First-principles data

alpha-cristobalite SiO2 (101) surface carrying 4.9 × 10¹⁴ single silanols/cm², band of the torsion of OH bonded to Si (one mode per cell) at the reacting site before the step Zn-O-H* + HfCl4 → Zn-O-HfCl3* + HCl (earlier: ZnMe2 binds at O-H and loses Me as CH4, then H2O replaces the grafted group's Me with OH, releasing CH4), cell covering 1.6 square nanometres / r²SCAN+rVV10 / fraction of the band's vibrational character from the assigned motion: 78 %
*N2O → *NO + *N on C2H5*-precovered Ru(0001), 4.9 C2H5* nm⁻², 1.02 nm² of surface per periodic cell / optB88-vdW//rev-vdW-DF2 (remark: the same calculation in rev-vdW-DF2 missed its lab check on clean surfaces' barriers; the layer has a lower arrangement that the search missed; the layer rearranges into a higher form than its reference, and a lower one may exist; the search may have missed a lower arrangement of the layer; any barrier to entering the layer is left out) / transition-state level on the energy profile, with the gas-phase reactant as zero: -1.20 eV